Computed values

Task: estimate the r2SCAN+U result for orthorhombic CrK5O4F2 (Amm2, no. 38).
Answer: first-neighbor distance r(Cr–O) 1.71 angstrom, first-neighbor distance r(K–F) 2.59 angstrom and first-neighbor distance r(K–O) 2.59 angstrom